## RhCo3 (No. 194)
PBEsol+SOC results
magnetic moment: 1.4 Bohr magnetons per atom

## (010)-oriented SrTlO2Br surface (No. 11), 4.4 Å slab
HSE06 results
VBM depth below vacuum: 6.7 eV

## Ti2V2W3 (No. 166)
HSE06 results
remark: doubtful: it includes the strain energy of another functional's geometry
E_form: 0.0 eV atom⁻¹

## ordered Ga0.2Al0.8N (No. 87), substitutional mercury impurity at the gallium site, 1 out of 4
B3LYP results
remark: doubtful: the run may have ended in a false, metastable or unconverged electronic or spin state
calculated largest Eg near the Fermi energy: 3.048 eV
calculated energy of the lowest unoccupied state relative to the highest occupied state: 0.000 eV
total magnetic moment per cell: 0.250 μB
maximum local spin moment: 0.045 μB

## Si2C (No. 141), substitutional nitrogen impurity at the carbon site, 1 out of 10
EV93 results
D(E) averaged from about 0.4 eV below to about 0.4 eV above EF: 0.170 states/eV per atom

## GaAl3B4CN7 (P1), far pair
r2SCAN results
a: 5.582 Å
lattice parameter b: 5.945 Å
cell length c: 9.686 Å
d_min(C–C): 3.521 Å

## ordered Mg0.625Zn0.375O (No. 6), neutral vacancy on the oxygen sublattice (site 6 of 8), relative to the pure elements, supercell of 32 atoms
r2SCAN results
defect formation enthalpy ΔHf: 5.8 eV

## BaAu4As2, (100) film, about 12 Å thick (on the ordered crystal's own axes), with Hg for the outermost Au
HSE06 results
vacuum work function: 4.4 eV

## La4SbN2 (No. 11), neutral vacancy on the lanthanum sublattice (16-fold site), relative to the pure elements, supercell of 28 atoms
r2SCAN results
defect formation enthalpy ΔHf: 2.0 eV

## PbSi5Ge6 (P3m1), Bi substituting for Ge (site 2 of 6), 1 in 18
r2SCAN results
D(E) averaged from about 0.4 eV below to about 0.4 eV above EF: 0.243 states/eV per atom

## double perovskite MgLa2GeO6
DSH results
calculated largest Eg near the Fermi energy: 7.130 eV
calculated energy of the lowest unoccupied state relative to the highest occupied state: 7.130 eV

## PdAgZn2 (No. 123), substitutional copper impurity at the palladium site, 1 out of 8
SevenNet-l3i5 (machine-learned potential) results
substitution energy E_sub: 1.0 eV